Simulation summary

r2SCAN gives interstitial C at the Σ7 (321)[-111] symmetric tilt grain boundary in bcc W (GB area per C atom 0.38 nm², pulled perpendicular to the GB at 0 K with Poisson contraction suppressed, GBs spaced 13 Å apart in a 60-site bicrystal of minimum transverse size 5.5 Å, strain referred to the length L_0 of the pure bicrystal) a distance between the C-W neighbours that the load stretches most (at the highest stress) of 3.50 Å, a radius of the largest void, to the nearest nucleus (at the highest stress) of 2.4 Å and a largest lateral slip between neighbouring atoms (at the highest stress) of 0.5 Å.